Calculated properties

Q: What does r2SCAN give for RbC8 in Fddd?
A: The resistivity × MFP, worst axis is 174 ×10⁻¹⁶ Ω m².

Q: What does HSE06 give for MgCdI4 in R-3m, No. 166?
A: The theoretical direct band gap is 3.62 eV, the theoretical band gap including spin-orbit coupling is 2.98 eV and the theoretical minimum direct band gap with spin-orbit coupling is 3.38 eV.